DFT results

formula, case, functional, remark, net Ru atom uptake per ALD cycle at 300 °C [atoms/nm²], net Ru atom uptake per ALD cycle at 400 °C [atoms/nm²]
thermal ALD of Ru on Ru(10-15) using Ru(acac)2(CO)2 and SiH4, "doses: 10 Pa for 2 s then 100 Pa for 10 s, with 5 s purges, acac: acetylacetonate", a mean-field microkinetic model on optB88-vdW//rev-vdW-DF2 (worse than guessing on published processes), "this model missed its lab check; every site acts as a step edge in the model; the precursor already loosens a ligand as it lands; the model has no sink for the precursor's carbon, so any that stays limits growth; saturation is unsure, as dense layers rebuild the surface; no growth of Ru, with solid Ru2Si3 favoured; that may be false, as this functional puts deposition too far uphill", 0.00, 0.00